Relaxed structures from a DFT study of O on C's site at the triple Shockley stacking fault (5,3) on (0001) in SiC (P63mc); 4H polytype

They can include metastable forms, forms that only their symmetry keeps from distorting, and reference structures, such as a clean host or a free molecule. Many lattices were held, and may come from another functional. Learned potentials proposed many of the starting structures, and made any amorphous part.

A periodic cell with the fault and a point defect at one site (143 C, 1 O and 144 Si atoms), relaxed in r2SCAN:
288
Lattice="9.2277 -5.3276 0 0 10.6552 0 -1.538 -0.8879 30.1988" pbc="T T T"
Si 4.615 -2.665 0.008
Si 7.691 -2.665 0.008
Si 0.001 -0.001 0.009
Si 3.077 -0.001 0.008
Si 6.153 -0.001 0.008
Si 1.539 2.663 0.008
Si 4.615 2.663 0.008
Si 7.691 2.663 0.008
Si 0.001 5.327 0.008
Si 3.077 5.327 0.008
Si 6.153 5.327 0.008
Si 1.539 7.991 0.008
C 4.615 -2.665 1.899
C 7.691 -2.664 1.899
C 0.001 -0.001 1.899
C 3.078 -0.001 1.899
C 6.153 -0.001 1.898
C 1.539 2.663 1.899
C 4.615 2.663 1.899
C 7.691 2.663 1.898
C 0.001 5.327 1.899
C 3.077 5.327 1.898
C 6.153 5.327 1.898
C 1.54 7.991 1.899
Si 6.153 -3.553 2.524
Si 1.539 -0.889 2.524
Si 4.616 -0.889 2.524
Si 7.691 -0.888 2.524
Si 0.001 1.775 2.524
Si 3.077 1.775 2.524
Si 6.154 1.775 2.524
Si 1.539 4.439 2.524
Si 4.615 4.439 2.524
Si 7.691 4.439 2.523
Si 0.001 7.103 2.524
Si 3.078 7.103 2.524
C 6.153 -3.553 4.408
C 1.539 -0.889 4.409
C 4.616 -0.889 4.408
C 7.691 -0.888 4.408
C 0.001 1.775 4.409
C 3.077 1.775 4.409
C 6.154 1.775 4.408
C 1.539 4.44 4.408
C 4.615 4.44 4.408
C 7.69 4.439 4.407
C 0.001 7.103 4.408
C 3.078 7.103 4.408
Si 7.69 -4.441 5.04
Si 3.078 -1.777 5.04
Si 6.154 -1.777 5.04
Si 1.539 0.887 5.041
Si 4.616 0.887 5.04
Si 7.691 0.887 5.042
Si 0.001 3.552 5.04
Si 3.077 3.552 5.04
Si 6.152 3.55 5.04
Si 1.539 6.216 5.04
Si 4.615 6.215 5.042
Si 0 8.878 5.04
C 7.69 -4.442 6.93
C 3.079 -1.777 6.93
C 6.156 -1.778 6.93
C 1.539 0.887 6.932
C 4.617 0.886 6.93
C 7.691 0.887 6.934
C 6.151 3.549 6.93
C 0.002 3.553 6.93
C 3.077 3.553 6.93
C 1.539 6.218 6.93
C 4.615 6.215 6.934
C -0.001 8.878 6.93
Si 6.154 -3.553 7.559
Si 1.539 -0.893 7.552
Si 4.619 -0.891 7.553
Si 7.692 -0.89 7.56
Si -0.002 1.777 7.552
Si 3.081 1.777 7.552
Si 6.152 1.775 7.559
Si 1.539 4.443 7.553
Si 4.615 4.438 7.559
Si 7.687 4.437 7.553
Si 0.002 7.104 7.559
Si 3.077 7.104 7.56
C 6.153 -3.553 9.447
C 1.539 -0.897 9.436
C 4.62 -0.892 9.437
C 7.691 -0.889 9.448
C -0.005 1.779 9.436
C 3.084 1.779 9.436
C 6.154 1.775 9.447
C 1.539 4.445 9.437
C 4.615 4.439 9.447
C 7.686 4.436 9.436
C 0.001 7.102 9.447
C 3.077 7.102 9.448
Si 0.003 0 10.05
Si 4.615 -2.666 10.072
Si 7.69 -2.664 10.069
Si 3.075 0 10.05
Si 6.154 0 10.072
Si 1.539 2.66 10.05
Si 4.617 2.664 10.07
Si 7.692 2.662 10.072
Si 0 5.327 10.072
Si 3.079 5.327 10.072
Si 6.153 5.328 10.072
Si 1.539 7.988 10.069
C -0.029 -0.019 11.941
C 3.106 -0.018 11.942
C 1.54 2.696 11.942
C 4.615 -2.666 11.964
C 7.695 -2.667 11.965
C 6.154 -0.001 11.964
C 4.612 2.66 11.965
C 7.691 2.662 11.964
C 0 5.327 11.964
C 3.078 5.326 11.964
C 6.153 5.327 11.964
C 1.54 7.994 11.965
Si 1.538 0.886 12.228
Si 7.689 -4.446 12.587
Si 3.083 -1.777 12.588
Si 6.149 -1.775 12.588
Si 4.617 0.881 12.587
Si 7.691 0.887 12.584
Si 0.005 3.555 12.588
Si 3.074 3.555 12.588
Si 6.157 3.553 12.587
Si 1.539 6.209 12.588
Si 4.616 6.214 12.584
Si -0.004 8.879 12.587
C 7.719 -4.445 14.479
C 3.068 -1.754 14.479
C 6.153 -1.777 14.478
C 4.588 0.884 14.48
C 7.691 0.887 14.48
C 0.017 3.53 14.479
C 3.061 3.528 14.48
C 6.153 3.55 14.478
C 1.539 6.214 14.478
C 4.615 6.214 14.48
C 0.012 8.903 14.479
O 1.543 0.889 14.754
Si 6.163 -3.549 15.109
Si 4.618 -0.891 15.101
Si 7.692 -0.899 15.11
Si 6.144 1.778 15.109
Si 1.54 4.441 15.101
Si 4.614 4.429 15.109
Si 7.689 4.437 15.101
Si 0.009 7.108 15.109
Si 3.07 7.107 15.109
Si 1.541 -0.958 15.163
Si -0.057 1.81 15.162
Si 3.133 1.807 15.164
C 6.154 -3.554 16.995
C 1.54 -0.887 17.013
C 4.614 -0.889 16.993
C 7.693 -0.89 16.995
C 0.004 1.773 17.013
C 3.076 1.773 17.014
C 6.152 1.773 16.995
C 1.539 4.437 16.993
C 4.614 4.438 16.995
C 7.692 4.439 16.993
C 0.001 7.103 16.995
C 3.078 7.103 16.995
Si 4.616 -2.667 17.627
Si 7.685 -2.662 17.63
Si -0.001 -0.003 17.641
Si 3.08 -0.003 17.641
Si 6.155 -0.001 17.627
Si 1.54 2.666 17.641
Si 4.622 2.666 17.631
Si 7.691 2.661 17.627
Si 0 5.327 17.627
Si 3.078 5.327 17.627
Si 6.152 5.326 17.627
Si 1.539 7.983 17.63
C 4.615 -2.665 19.519
C 7.69 -2.664 19.522
C 0 -0.002 19.526
C 3.079 -0.002 19.526
C 6.153 -0.001 19.519
C 1.54 2.664 19.526
C 4.617 2.663 19.522
C 7.692 2.663 19.519
C 0.002 5.326 19.519
C 3.078 5.326 19.519
C 6.154 5.326 19.519
C 1.54 7.989 19.521
Si 6.153 -3.553 20.146
Si 1.54 -0.891 20.149
Si 4.618 -0.89 20.148
Si 7.691 -0.888 20.146
Si 0 1.776 20.149
Si 3.079 1.776 20.149
Si 6.154 1.774 20.146
Si 1.54 4.441 20.148
Si 4.616 4.439 20.146
Si 7.689 4.437 20.148
Si 0.001 7.102 20.146
Si 3.078 7.102 20.146
C 6.153 -3.553 22.031
C 1.54 -0.89 22.033
C 4.616 -0.889 22.033
C 7.692 -0.889 22.031
C 0.001 1.775 22.033
C 3.078 1.775 22.033
C 6.154 1.774 22.031
C 1.54 4.439 22.033
C 4.615 4.439 22.031
C 7.691 4.438 22.032
C 0.001 7.102 22.031
C 3.078 7.102 22.031
Si 7.691 -4.441 22.659
Si 3.078 -1.777 22.659
Si 6.154 -1.777 22.659
Si 1.54 0.887 22.659
Si 4.616 0.887 22.659
Si 7.691 0.887 22.659
Si 0.002 3.551 22.659
Si 3.078 3.551 22.659
Si 6.153 3.55 22.659
Si 1.54 6.215 22.659
Si 4.616 6.214 22.659
Si 0.001 8.878 22.659
C 7.691 -4.441 24.544
C 3.077 -1.777 24.544
C 6.153 -1.777 24.544
C 1.539 0.887 24.543
C 4.615 0.887 24.544
C 7.691 0.887 24.544
C 0.001 3.551 24.544
C 3.077 3.551 24.544
C 6.153 3.55 24.543
C 1.539 6.215 24.543
C 4.615 6.214 24.543
C 0.001 8.878 24.544
Si 4.615 -2.665 25.175
Si 7.691 -2.665 25.175
Si 0.001 -0.001 25.175
Si 3.077 -0.001 25.175
Si 6.153 -0.001 25.175
Si 1.539 2.663 25.175
Si 4.615 2.663 25.175
Si 7.691 2.663 25.175
Si 0.001 5.327 25.175
Si 3.077 5.327 25.175
Si 6.153 5.326 25.175
Si 1.539 7.99 25.175
C 4.615 -2.665 27.066
C 7.691 -2.665 27.066
C 0.001 -0.001 27.066
C 3.077 -0.001 27.066
C 6.153 -0.001 27.066
C 1.539 2.663 27.066
C 4.615 2.663 27.066
C 7.691 2.663 27.066
C 0.001 5.327 27.066
C 3.077 5.327 27.066
C 6.153 5.327 27.066
C 1.539 7.991 27.066
Si 7.691 -4.441 27.691
Si 3.077 -1.777 27.691
Si 6.153 -1.777 27.691
Si 1.539 0.887 27.691
Si 4.615 0.887 27.691
Si 7.691 0.887 27.691
Si 0.001 3.551 27.691
Si 3.077 3.551 27.691
Si 6.153 3.551 27.691
Si 1.539 6.215 27.691
Si 4.615 6.215 27.691
Si 0.001 8.878 27.691
C 7.691 -4.44 29.575
C 3.077 -1.777 29.575
C 6.153 -1.777 29.575
C 1.539 0.887 29.575
C 4.615 0.887 29.575
C 7.691 0.887 29.575
C 0.001 3.551 29.575
C 3.077 3.551 29.575
C 6.153 3.551 29.575
C 1.539 6.215 29.575
C 4.615 6.215 29.575
C 0.001 8.879 29.575

A periodic cell with the fault and a point defect at one site (143 C, 1 O and 144 Si atoms), relaxed in r2SCAN:
288
Lattice="9.2277 -5.3276 0 0 10.6552 0 -1.538 -0.8879 30.1988" pbc="T T T"
Si 7.68 -2.671 0.008
Si 3.067 -0.008 0.009
Si 6.143 -0.009 0.01
Si 9.218 -0.008 0.009
Si 1.529 2.656 0.009
Si 4.604 2.656 0.01
Si 7.68 2.656 0.009
Si 3.066 5.321 0.01
Si 6.142 5.32 0.009
Si 9.218 5.32 0.009
Si 1.529 7.984 0.009
Si 4.604 7.984 0.009
C 4.608 -2.669 1.902
C 7.684 -2.669 1.902
C -0.006 -0.005 1.902
C 3.07 -0.005 1.902
C 6.146 -0.006 1.903
C 1.532 2.659 1.902
C 4.608 2.659 1.903
C 7.684 2.658 1.902
C -0.006 5.322 1.902
C 3.07 5.323 1.903
C 6.146 5.323 1.902
C 1.532 7.986 1.902
Si 6.147 -3.557 2.526
Si 1.533 -0.893 2.526
Si 4.609 -0.893 2.526
Si 7.685 -0.893 2.526
Si -0.005 1.771 2.526
Si 3.071 1.771 2.526
Si 6.147 1.771 2.526
Si 1.533 4.435 2.526
Si 4.609 4.435 2.526
Si 7.685 4.435 2.526
Si -0.005 7.099 2.526
Si 3.071 7.099 2.526
C 6.15 -3.554 4.413
C 1.537 -0.89 4.413
C 4.612 -0.89 4.413
C 7.688 -0.89 4.413
C -0.001 1.774 4.413
C 3.074 1.773 4.413
C 6.15 1.773 4.413
C 1.536 4.437 4.413
C 4.612 4.437 4.413
C 7.688 4.437 4.413
C -0.001 7.101 4.413
C 3.074 7.101 4.413
Si 7.689 -4.442 5.043
Si 3.075 -1.778 5.044
Si 6.151 -1.778 5.044
Si 1.537 0.886 5.044
Si 4.613 0.886 5.044
Si 7.689 0.886 5.043
Si -0.001 3.55 5.044
Si 3.075 3.55 5.044
Si 6.151 3.55 5.044
Si 1.537 6.214 5.044
Si 4.613 6.214 5.043
Si -0.001 8.878 5.043
C 7.693 -4.439 6.936
C 3.079 -1.775 6.936
C 6.155 -1.776 6.936
C 1.541 0.889 6.937
C 4.617 0.888 6.937
C 7.692 0.889 6.937
C 0.003 3.552 6.936
C 3.079 3.553 6.937
C 6.155 3.552 6.937
C 1.541 6.217 6.936
C 4.617 6.216 6.937
C 0.003 8.88 6.936
Si 6.156 -3.551 7.56
Si 1.541 -0.887 7.56
Si 4.618 -0.887 7.56
Si 7.693 -0.887 7.56
Si 0.004 1.777 7.56
Si 3.08 1.777 7.561
Si 6.155 1.777 7.561
Si 1.541 4.441 7.56
Si 4.617 4.441 7.561
Si 7.693 4.441 7.561
Si 0.003 7.105 7.56
Si 3.079 7.105 7.56
C 6.159 -3.549 9.447
C 1.545 -0.884 9.448
C 4.621 -0.885 9.447
C 7.697 -0.885 9.448
C 0.008 1.779 9.448
C 3.084 1.78 9.449
C 6.159 1.779 9.449
C 1.545 4.444 9.447
C 4.621 4.443 9.449
C 7.696 4.443 9.448
C 0.006 7.108 9.447
C 3.083 7.107 9.448
Si 4.622 -2.661 10.073
Si 7.698 -2.661 10.073
Si 0.008 0.004 10.074
Si 3.085 0.004 10.073
Si 6.159 0.003 10.075
Si 1.546 2.669 10.073
Si 4.623 2.668 10.077
Si 7.697 2.668 10.075
Si 0.007 5.333 10.072
Si 3.083 5.332 10.074
Si 6.159 5.331 10.075
Si 1.545 7.996 10.073
C 4.627 -2.66 11.959
C 7.702 -2.658 11.962
C 0.011 0.006 11.962
C 3.089 0.007 11.96
C 6.163 0.005 11.962
C 1.55 2.672 11.96
C 4.628 2.672 11.968
C 7.7 2.67 11.964
C 0.01 5.337 11.959
C 3.086 5.334 11.962
C 6.163 5.333 11.964
C 1.549 7.999 11.961
Si 7.701 -4.434 12.588
Si 3.091 -1.77 12.582
Si 6.164 -1.771 12.587
Si 1.551 0.896 12.583
Si 4.627 0.895 12.59
Si 7.7 0.894 12.589
Si 0.012 3.562 12.582
Si 3.088 3.559 12.59
Si 6.167 3.561 12.597
Si 1.549 6.224 12.587
Si 4.625 6.221 12.589
Si 0.01 8.886 12.588
C 7.704 -4.43 14.479
C 3.098 -1.77 14.466
C 6.167 -1.77 14.475
C 1.554 0.897 14.469
C 4.63 0.897 14.478
C 7.701 0.897 14.476
C 0.016 3.569 14.466
C 3.092 3.561 14.478
C 6.174 3.565 14.494
C 1.551 6.227 14.474
C 4.627 6.221 14.476
C 0.015 8.888 14.478
Si 6.163 -3.546 15.104
Si 1.563 -0.885 15.08
Si 4.632 -0.88 15.101
Si 7.704 -0.879 15.1
Si 0.016 1.798 15.079
Si 3.091 1.785 15.103
Si 6.167 1.785 15.111
Si 4.63 4.449 15.112
Si 1.554 4.452 15.1
Si 7.716 4.455 15.12
Si 0.011 7.11 15.103
Si 3.091 7.111 15.1
C 6.162 -3.549 16.99
C 1.576 -0.889 16.963
C 4.634 -0.881 16.986
C 7.705 -0.88 16.987
C 0.018 1.812 16.961
C 3.09 1.784 16.991
C 6.169 1.789 16.996
C 4.634 4.448 16.997
C 1.555 4.455 16.985
C 7.741 4.469 17.044
C 0.007 7.11 16.989
C 3.09 7.113 16.987
Si 0.085 0.052 17.519
Si 4.626 -2.656 17.624
Si 7.696 -2.657 17.604
Si 3.106 0.008 17.622
Si 6.168 0.007 17.627
Si 1.561 2.688 17.62
Si 4.629 2.672 17.629
Si 7.705 2.671 17.65
Si 0.013 5.334 17.624
Si 3.091 5.339 17.627
Si 1.546 7.994 17.605
Si 6.167 5.336 17.65
O 0.533 0.32 19.188
C 4.618 -2.667 19.515
C 7.703 -2.698 19.494
C 3.111 -0.004 19.518
C 6.159 -0.021 19.516
C 7.665 2.627 19.527
C 1.559 2.702 19.516
C 4.616 2.664 19.518
C 0.001 5.33 19.515
C 3.067 5.345 19.516
C 6.12 5.32 19.529
C 1.515 8.017 19.494
Si 6.152 -3.572 20.141
Si 1.569 -0.885 20.122
Si 4.63 -0.898 20.145
Si 7.698 -0.899 20.137
Si 0.028 1.815 20.118
Si 3.087 1.781 20.141
Si 1.542 4.462 20.145
Si -0.017 7.11 20.141
Si 3.072 7.116 20.137
Si 6.145 1.764 20.151
Si 4.606 4.438 20.151
Si 7.622 4.388 20.257
C 6.146 -3.564 22.026
C 1.504 -0.876 21.996
C 4.602 -0.9 22.029
C 7.681 -0.904 22.021
C -0.005 1.739 21.991
C 3.066 1.77 22.029
C 6.132 1.757 22.037
C 1.524 4.434 22.029
C 4.59 4.43 22.037
C -0.012 7.102 22.026
C 3.059 7.102 22.021
C 7.621 4.398 22.126
Si 3.056 -1.779 22.639
Si -0.011 3.534 22.638
Si 7.674 -4.471 22.658
Si 6.141 -1.789 22.655
Si 1.53 0.882 22.654
Si 4.6 0.874 22.66
Si 7.676 0.878 22.653
Si 3.059 3.545 22.66
Si 6.11 3.526 22.689
Si 1.522 6.211 22.655
Si 4.599 6.207 22.653
Si -0.033 8.879 22.66
C 7.674 -4.449 24.545
C 3.053 -1.785 24.531
C 6.137 -1.786 24.54
C 1.52 0.876 24.537
C 4.595 0.875 24.546
C 7.675 0.876 24.54
C -0.017 3.533 24.53
C 3.056 3.539 24.546
C 1.523 6.205 24.54
C 4.598 6.206 24.54
C -0.014 8.867 24.546
C 6.115 3.528 24.573
Si 4.597 -2.673 25.167
Si 7.673 -2.676 25.173
Si -0.017 -0.012 25.171
Si 3.058 -0.012 25.172
Si 6.136 -0.01 25.172
Si 4.588 2.647 25.191
Si 1.52 2.652 25.171
Si 7.67 2.652 25.176
Si -0.015 5.314 25.167
Si 3.061 5.316 25.172
Si 6.134 5.313 25.175
Si 1.52 7.98 25.173
C 4.599 -2.672 27.062
C 7.676 -2.673 27.065
C -0.014 -0.01 27.066
C 3.06 -0.011 27.065
C 6.138 -0.009 27.066
C 4.593 2.65 27.079
C 1.522 2.653 27.065
C 7.676 2.653 27.068
C -0.013 5.315 27.062
C 3.063 5.317 27.066
C 6.138 5.318 27.068
C 1.525 7.981 27.066
Si 7.677 -4.449 27.69
Si 3.062 -1.786 27.69
Si 6.138 -1.785 27.688
Si 1.524 0.878 27.69
Si 4.598 0.876 27.694
Si 7.677 0.878 27.689
Si -0.014 3.542 27.69
Si 3.059 3.541 27.694
Si 6.137 3.541 27.691
Si 1.525 6.205 27.688
Si 4.601 6.207 27.689
Si -0.013 8.869 27.69
C 7.68 -4.447 29.577
C 3.066 -1.784 29.577
C 6.141 -1.784 29.576
C 1.528 0.88 29.577
C 4.603 0.878 29.579
C 7.68 0.879 29.576
C -0.01 3.544 29.577
C 3.064 3.545 29.579
C 6.142 3.544 29.578
C 1.528 6.207 29.576
C 4.604 6.208 29.576
C -0.01 8.872 29.577

A periodic cell with the fault and a point defect at one site (143 C, 1 O and 144 Si atoms), relaxed in r2SCAN:
288
Lattice="9.2277 -5.3276 0 0 10.6552 0 -1.538 -0.8879 30.1988" pbc="T T T"
Si 4.614 -2.665 0.012
Si 7.69 -2.665 0.012
Si 0 -0.002 0.012
Si 3.076 -0.002 0.012
Si 6.152 -0.002 0.012
Si 1.538 2.662 0.012
Si 4.614 2.662 0.012
Si 7.69 2.662 0.012
Si 0 5.326 0.012
Si 3.076 5.326 0.012
Si 6.152 5.326 0.012
Si 1.538 7.99 0.012
C 4.614 -2.665 1.899
C 7.69 -2.665 1.899
C 0 -0.001 1.899
C 3.076 -0.001 1.899
C 6.152 -0.001 1.899
C 1.538 2.662 1.899
C 4.614 2.662 1.899
C 7.69 2.662 1.899
C 0 5.326 1.899
C 3.076 5.326 1.899
C 6.152 5.326 1.899
C 1.538 7.99 1.899
Si 6.152 -3.553 2.527
Si 1.538 -0.889 2.527
Si 4.614 -0.889 2.528
Si 7.69 -0.889 2.527
Si 0 1.775 2.527
Si 3.076 1.774 2.527
Si 6.152 1.775 2.527
Si 1.538 4.438 2.528
Si 4.614 4.438 2.527
Si 7.69 4.438 2.528
Si 0 7.102 2.527
Si 3.076 7.102 2.528
C 6.153 -3.553 4.408
C 1.539 -0.889 4.408
C 4.615 -0.889 4.408
C 7.69 -0.889 4.408
C 0.001 1.775 4.408
C 3.076 1.775 4.407
C 6.152 1.775 4.408
C 1.539 4.439 4.408
C 4.614 4.439 4.408
C 7.69 4.439 4.408
C 0.001 7.103 4.408
C 3.077 7.102 4.408
Si 7.691 -4.441 5.043
Si 3.077 -1.777 5.043
Si 6.153 -1.777 5.043
Si 1.539 0.887 5.043
Si 4.614 0.887 5.043
Si 7.69 0.887 5.043
Si 0.001 3.551 5.043
Si 3.076 3.551 5.043
Si 6.152 3.551 5.044
Si 1.539 6.215 5.043
Si 4.615 6.215 5.043
Si 0.001 8.879 5.043
C 7.691 -4.44 6.93
C 3.077 -1.776 6.93
C 6.153 -1.776 6.93
C 1.539 0.887 6.929
C 4.614 0.887 6.93
C 7.691 0.888 6.93
C 0.001 3.552 6.93
C 3.076 3.551 6.93
C 6.153 3.551 6.931
C 1.539 6.216 6.93
C 4.615 6.215 6.93
C 0.001 8.879 6.93
Si 6.153 -3.552 7.559
Si 1.539 -0.888 7.559
Si 4.616 -0.889 7.559
Si 7.691 -0.887 7.559
Si 0.001 1.775 7.559
Si 3.076 1.775 7.559
Si 6.152 1.775 7.559
Si 1.539 4.44 7.559
Si 4.614 4.439 7.559
Si 7.691 4.439 7.559
Si 0.001 7.104 7.559
Si 3.078 7.103 7.559
C 6.154 -3.552 9.44
C 1.539 -0.888 9.44
C 4.617 -0.889 9.44
C 7.691 -0.886 9.44
C 0.001 1.776 9.44
C 3.076 1.775 9.44
C 6.151 1.775 9.44
C 1.539 4.442 9.44
C 4.613 4.439 9.44
C 7.691 4.44 9.44
C 0.001 7.105 9.44
C 3.079 7.102 9.44
Si 4.617 -2.665 10.071
Si 7.692 -2.661 10.069
Si 0.001 0 10.071
Si 3.078 -0.002 10.069
Si 6.153 0 10.072
Si 1.538 2.666 10.069
Si 4.613 2.663 10.07
Si 7.688 2.664 10.069
Si 0.001 5.33 10.07
Si 3.077 5.328 10.072
Si 6.152 5.325 10.069
Si 1.542 7.992 10.069
C 7.692 -2.659 11.949
C 3.08 -0.003 11.949
C 1.538 2.669 11.949
C 7.686 2.663 11.949
C 6.15 5.324 11.949
C 1.544 7.991 11.949
C 4.618 -2.665 11.954
C 0.001 0 11.956
C 6.153 0 11.958
C 4.612 2.662 11.954
C 0.001 5.332 11.954
C 3.077 5.328 11.958
Si 7.681 -4.434 12.572
Si 3.08 -1.777 12.579
Si 6.154 -1.778 12.584
Si 1.548 0.894 12.572
Si 4.612 0.888 12.584
Si 7.692 0.891 12.584
Si 3.075 3.55 12.584
Si 0.001 3.555 12.579
Si 6.151 3.551 12.579
Si 1.538 6.218 12.584
Si 4.618 6.216 12.584
Si 0.001 8.868 12.572
C 7.664 -4.424 14.444
C 1.566 0.904 14.444
C 0.001 8.848 14.445
C 3.072 -1.774 14.464
C 6.149 -1.772 14.476
C 4.62 0.889 14.476
C 7.689 0.883 14.476
C 0.001 3.547 14.464
C 3.08 3.556 14.476
C 6.157 3.554 14.464
C 1.541 6.211 14.476
C 4.61 6.217 14.476
Si 6.147 -3.548 15.08
Si 1.502 -0.866 15.082
Si 4.608 -0.887 15.09
Si 7.692 -0.894 15.09
Si 0.001 1.733 15.082
Si 3.082 1.779 15.08
Si 6.157 1.781 15.09
Si 1.537 4.434 15.089
Si 4.621 4.441 15.09
Si 7.728 4.461 15.082
Si 0.001 7.097 15.08
Si 3.072 7.108 15.09
C 6.156 -3.554 16.99
C 1.597 -0.922 16.988
C 4.617 -0.888 16.993
C 7.689 -0.886 16.993
Si 0.001 0 16.956
C 0.001 1.843 16.988
C 3.073 1.774 16.991
C 6.152 1.774 16.993
C 1.54 4.441 16.993
C 4.613 4.44 16.993
C 7.632 4.406 16.989
C 0.001 7.107 16.991
C 3.077 7.101 16.993
Si 4.612 -2.663 17.607
Si 7.694 -2.66 17.608
Si 3.078 -0.005 17.608
Si 6.152 0 17.6
Si 1.535 2.667 17.608
Si 4.616 2.664 17.607
Si 7.686 2.665 17.608
Si 0 5.325 17.607
Si 3.077 5.327 17.599
Si 6.151 5.323 17.608
Si 1.544 7.993 17.608
C 4.612 -2.663 19.516
C 7.699 -2.699 19.52
C 3.042 0.008 19.52
C 6.152 0 19.511
C 1.529 2.629 19.519
C 4.616 2.664 19.515
C 7.715 2.688 19.52
C 0 5.325 19.516
C 3.076 5.327 19.511
C 6.186 5.336 19.519
C 1.513 8.015 19.52
O 0 -0.001 19.814
Si 6.145 -3.549 20.149
Si 4.609 -0.889 20.139
Si 7.693 -0.892 20.139
Si 3.083 1.779 20.149
Si 6.154 1.78 20.139
Si 1.535 4.435 20.139
Si 4.619 4.438 20.139
Si 0 7.095 20.149
Si 3.075 7.107 20.139
Si 1.573 -0.909 20.184
Si 0 1.815 20.184
Si 7.655 4.419 20.184
C 6.149 -3.551 22.035
C 1.536 -0.888 22.041
C 4.612 -0.887 22.029
C 7.69 -0.891 22.028
C 0 1.772 22.041
C 3.079 1.777 22.035
C 6.154 1.776 22.029
C 1.539 4.436 22.028
C 4.616 4.44 22.028
C 7.693 4.44 22.041
C 0 7.099 22.035
C 3.074 7.103 22.029
Si 7.681 -4.436 22.671
Si 3.084 -1.781 22.666
Si 6.15 -1.775 22.66
Si 1.547 0.892 22.671
Si 4.617 0.887 22.66
Si 7.689 0.884 22.66
Si 6.144 3.546 22.666
Si 0 3.56 22.666
Si 3.078 3.553 22.66
Si 1.539 6.212 22.66
Si 4.612 6.215 22.66
Si 0 8.868 22.671
C 7.689 -4.441 24.548
C 3.075 -1.777 24.545
C 6.151 -1.776 24.544
C 1.538 0.887 24.548
C 4.615 0.886 24.544
C 7.689 0.886 24.544
C 0 3.55 24.545
C 3.076 3.551 24.544
C 6.152 3.55 24.545
C 1.538 6.213 24.544
C 4.613 6.214 24.544
C 0 8.877 24.548
Si 4.615 -2.666 25.179
Si 7.688 -2.663 25.181
Si 0 -0.002 25.181
Si 3.078 -0.001 25.181
Si 6.152 -0.001 25.18
Si 1.539 2.664 25.181
Si 4.613 2.662 25.179
Si 7.689 2.66 25.18
Si 0 5.327 25.179
Si 3.076 5.326 25.18
Si 6.149 5.326 25.181
Si 1.539 7.988 25.181
C 4.614 -2.666 27.067
C 7.689 -2.665 27.067
C 0 -0.002 27.067
C 3.076 -0.002 27.067
C 6.152 -0.002 27.067
C 1.538 2.662 27.067
C 4.614 2.662 27.067
C 7.689 2.662 27.067
C 0 5.326 27.067
C 3.076 5.326 27.067
C 6.151 5.326 27.067
C 1.538 7.989 27.067
Si 7.689 -4.441 27.695
Si 3.076 -1.778 27.695
Si 6.151 -1.777 27.695
Si 1.538 0.886 27.695
Si 4.614 0.886 27.695
Si 7.689 0.886 27.695
Si 6.151 3.55 27.695
Si 0 3.55 27.695
Si 3.076 3.55 27.695
Si 1.538 6.214 27.695
Si 4.613 6.214 27.695
Si 0 8.877 27.695
C 7.69 -4.441 29.575
C 3.076 -1.778 29.576
C 6.152 -1.778 29.576
C 1.538 0.886 29.575
C 4.614 0.886 29.576
C 7.69 0.886 29.576
C 0 3.55 29.575
C 3.076 3.55 29.576
C 6.152 3.55 29.575
C 1.538 6.214 29.576
C 4.614 6.214 29.576
C 0 8.878 29.575
